{"compound": "hydrogenated amorphous silicon carbonitride (SiCN:H) with 39% H (modelled as Si36N22C28H54)", "system": "reaction Si-H + CH3OH → Si-OCH3 + H2 of one molecule with one Si-H bond, at one 1.49 Å bond picked for a low product, with the attacked Si bonded to 1 H, 1 N and 2 C, and the leaving H to 1 Si", "method": "rev-vdW-DF2 on r²SCAN+rVV10 geometries", "remark": "not checked against measurements; the glass is a bond-switching model", "reactant complex energy with respect to the isolated molecule and the empty glass [eV]": -0.53}